Formula; System; Functional; Remark; Cu 2p3/2 core-level binding energy (CLBE, Fermi-level reference, aligned to one measured peak) [eV]; Cu 2p3/2 core-level shift with respect to the substrate line [eV]
bare Cu(111) surface; "surface Cu atom (bonded to 9 Cu, and to C of the adsorbate; 0.1 Å above the adsorbate-free surface's top heavy atom) beside intact adsorbed (1,3-cyclohexadiene)(methylcyclopentadienyl)iridium, at a coverage of 0.67/nm²"; RPBE ΔSCF on r²SCAN+rVV10 geometries; "its lab check passed, but had no case like this; partly dissociated, with a bond stretched by over 18%"; 932.68; -0.13